Simulation summary

At the r2SCAN+rVV10 level, CsZnSb (space group P63/mmc) shows a mean atomic volume of 35.6 Å³ per atom.
At the r2SCAN level, ZnTiN2 (space group P4/nmm) shows a magnetic moment per atom of 0.00 μB per atom.